AuC$_2$Cs [No. 131]
functional: r²SCAN
remark: doubtful
average Au-site bond length (2 nearest neighbors): 1.970 angstrom

AuNiO2 [C2/c]
functional: r²SCAN
average Au-site bond length (2 nearest neighbors): 2.033 angstrom

AlAuS$_2$ [No. 84]
functional: HSE
remark: doubtful: two programs disagree under PBEsol
average Au-site bond length (2 nearest neighbors): 2.309 angstrom